Simulation summary

With DFT-PBEsol, we obtain for Hf₂Ta₂CN₃ in Cmmm a Debye temperature Θ_D from the average sound velocity of 509.6 K.

With SCAN, we obtain for calcium metaniobate in C2/m (remark: doubtful: it includes the strain energy of another functional's geometry) a ΔE_f of -3.0 eV per atom. Measurements on CaNb2O6 (Pbcn) find a formation enthalpy of -2675.2 kJ/mol (298 K).

With DFT-r2SCAN, we obtain for Fe₃Co₄Ge in P4/mmm (at 2 GPa) a density of electronic states g(E) within roughly 0.2 eV on either side of the Fermi level of 0.273 states/eV per atom, a degree of spin polarisation around E_F of 12.70 % and a largest single-site spin moment (m_max) of 3.151 Bohr magnetons.

With rigid-ion Morse (force field), we obtain for TiGe₂O₆ in P-31m (remark: without LO-TO splitting) a maximum zone-center phonon frequency (no LO-TO splitting) of 893 cm⁻¹.

Calculations on Al₂TeSe₄ in I4/m with LDA+SOC yield a calculated band gap E_g of 1.3 eV.

Calculations on SiGeSb in P-3m1 with DFT-HSE06 yield a density of electronic states g(E) within roughly 0.2 eV on either side of the Fermi level of 0.026 states/eV per atom.

Calculations on boron phosphide in P-6m2 (-2% uniaxial strain along [1-100]) with GFN1-xTB (tight binding) yield a lowest optical phonon frequency at Γ (imaginary shown as negative) of -273.9 cm⁻¹.

Calculations on tetragonal SrCuO₂ (+3.6% uniaxial strain along [110]) with LAK yield a volume of 14 Å³/atom.

Calculations on TiAg₂ in Cmmm with rSCAN yield a density of electronic states g(E) within roughly 0.2 eV on either side of the Fermi level of 0.656 states/eV per atom, a degree of spin polarisation around E_F of 23.24 % and a largest single-site spin moment (m_max) of 1.278 Bohr magnetons.

Calculations on Na₂CdSnSe₄ in I-4 with MACE-MPA-0 (machine-learned potential) yield a ΔE_f of -0.8 eV per atom.

With DFT-HSE06, we obtain for YCuPdIn in F-43m (on the lattice of YPtPdIn) a density of electronic states g(E) within roughly 0.2 eV on either side of the Fermi level of 0.484 states/eV per atom and a mean magnitude of the group velocity on the Fermi surface of 6.600 10⁵ m/s.

Calculations on palladium diselenide in Pnnm with DFT-PBEsol yield a density of electronic states g(E) within roughly 0.2 eV on either side of the Fermi level of 0.537 states/eV per atom, an unscreened plasma energy averaged over polarisation directions of 4.296 eV and a ρ_0λ averaged over transport directions of 14.44 10⁻¹⁶ Ω m².

With TM, we obtain for BaPdZn₂ in R-3m (remark: doubtful: the cell isn't fully relaxed) a ΔE_f of -0.3 eV per atom.

With DFT-HSE06, we obtain for ZrPd₂Au in I4/mmm (at 10 GPa) a density of electronic states g(E) within roughly 0.2 eV on either side of the Fermi level of 0.264 states/eV per atom and a mean magnitude of the group velocity on the Fermi surface of 7.207 10⁵ m/s.

Calculations on NbV₂Mo₃ in C2/m with DFT-PBEsol yield a Debye temperature Θ_D from the average sound velocity of 404.5 K.

With DFT-r2SCAN, we obtain for Fe2Ni3Au in P4/mmm (remark: doubtful: it relaxed to a cell whose proportions differ from the given one's by over 8%) a density of electronic states g(E) within roughly 0.2 eV on either side of the Fermi level of 0.675 states/eV per atom, a degree of spin polarisation around E_F of -61.10 %, a Hill shear modulus of 38.36 GPa, a Young's modulus E in the Hill approximation of 107.6 GPa, an elastic stiffness constant C11 of 242.9 GPa and an elastic stiffness constant C12 of 123.1 GPa.